Calculations on monoclinic Ba$_{2}$Cd$_{2}$As$_{3}$ [C2/m] with HSE06 + SOC yield an intrinsic electrical conductivity in the most conductive direction divided by the relaxation time at 600 K of 0.020 ×10¹⁸ per Ω m s, an intrinsic electrical conductivity in the most conductive direction divided by the relaxation time at 900 K of 0.27 ×10¹⁸ per Ω m s, a relaxation-time-normalized conductivity at 600 K (undoped, second-highest principal value) of 0.012 ×10¹⁸ per Ω m s, a relaxation-time-normalized conductivity at 900 K (undoped, second-highest principal value) of 0.16 ×10¹⁸ per Ω m s, a smallest eigenvalue of the σ/τ tensor at zero doping and 600 K of 0.0018 ×10¹⁸ per Ω m s and a smallest eigenvalue of the σ/τ tensor at zero doping and 900 K of 0.024 ×10¹⁸ per Ω m s.
With r2SCAN meta-GGA, we obtain for ScSnTaO6 [P42nm, No. 102] a static k value of 22.2.
With HSE06 + SOC, we obtain for holes in monoclinic gallium orthotantalate [C2/m] (remark: The holes are so heavy that they may hop rather than move in bands, which the calculation assumes) a 900 K Seebeck coefficient when doped to 1e+18 carriers per cubic centimeter of 898 μV K⁻¹, a 900 K Seebeck coefficient when doped to 1e+19 carriers per cubic centimeter of 700 μV K⁻¹, a 900 K Seebeck coefficient when doped to 1e+20 carriers per cubic centimeter of 502 μV K⁻¹ and a 900 K Seebeck coefficient when doped to 1e+21 carriers per cubic centimeter of 304 μV K⁻¹.
Calculations on holes in trigonal BiRhTeO$_{6}$ [P$\bar{3}$1c] with r2SCAN + SOC (remark: The undoped crystal's own electrons and holes change the coefficient by 10 μV/K or more up to 10¹⁸ per cm³ at 900 K, and the second set's often at heavier doping and lower temperature too. Those values hang on the gap, and on giving electrons and holes the same relaxation time. r2SCAN usually makes a gap too narrow. HSE06 gives these bands a gap of 2.36 eV) yield a 300 K Seebeck coefficient when doped to 1e+18 carriers per cubic centimeter of 647 μV K⁻¹, a 300 K Seebeck coefficient when doped to 1e+19 carriers per cubic centimeter of 449 μV K⁻¹, a 300 K Seebeck coefficient when doped to 1e+20 carriers per cubic centimeter of 256 μV K⁻¹ and a 300 K Seebeck coefficient when doped to 1e+21 carriers per cubic centimeter of 92 μV K⁻¹.
With r2SCAN + SOC, we obtain for Ba8As5F [I-4] (remark: The undoped crystal's own electrons and holes change the coefficient by 10 μV/K or more up to 10¹⁸ per cm³ at 900 K, and the second set's often at heavier doping and lower temperature too. Those values hang on the gap, and on giving electrons and holes the same relaxation time. r2SCAN usually makes a gap too narrow. HSE06 gives these bands a gap of 1.40 eV) a S$_{undoped}$(600 K) of -378 μV K⁻¹ and a S$_{undoped}$(900 K) of -357 μV K⁻¹.
With r2SCAN meta-GGA, we obtain for MnIn4SnS8 [R3m] (at 300 K) (remark: metallic, and in good metals electrons carry most of the heat; the lattice part leaves out scattering by electrons, so may be too high) an a-axis κ$_{ph}$ within one 100 nm crystallite of 1.5 W m-1 K-1, a b-axis κ$_{ph}$ within one 100 nm crystallite of 1.5 W m-1 K-1 and a c-axis lattice thermal conductivity of a single 100 nm grain of 1.1 W m-1 K-1.
With r2SCAN meta-GGA, we obtain for Ca4AsNSe [I4mm, No. 107] a vib. free energy (50 K) of 36 meV per atom, a vib. free energy (100 K) of 32 meV per atom, a vib. free energy (200 K) of 13 meV per atom, a vib. free energy (298 K) of -15 meV per atom, a vib. free energy (600 K) of -145 meV per atom and a vib. free energy (1000 K) of -377 meV per atom.
With r2SCAN+U, we obtain for alpha-dicobalt diphosphate (for T = 600 K) a cubic-to-harmonic force ratio in percent at classical thermal displacements of 18, a percent of heat-carrying phonon scattering due to four-phonon processes of 17 and a percentage contribution of tunneling to thermal conductivity of 38.